Crystal, Symmetry, System, Functional, Work of adhesion to Mg(0001) by r2SCAN+rVV10 [J/m²], Wetting ratio with Mg(0001) by r2SCAN+rVV10, Energy of the interface with Mg(0001) by r2SCAN+rVV10 [J/m²]
CoBe3, "I4/mmm, tetragonal", "partner: Mg(0001), face: (1 1 2)", r2SCAN+rVV10, 2.56, 1.804, 0.94